DFT results

Task: estimate the rev-vdW-DF2 result for a (0001)-oriented film of Sc2Ni6Si (scandium nickel silicide) (about 11 Å thick (on the ordered crystal's own axes)).
Answer: average DOS within approximately ±0.2 eV of the Fermi level 0.452 states/eV per atom